Calculated properties

formula  system  functional  DOS within ~0.2 eV of EF [states/eV per atom]  average vF [10⁵ m/s]  spin polarisation in the vicinity of the Fermi level [%]  largest on-site spin moment [μB]
Heusler MnFe2Si  shear strain of +1.2% between the [110] and [001] directions  DFT-LDA  0.983  1.375  97.72  2.776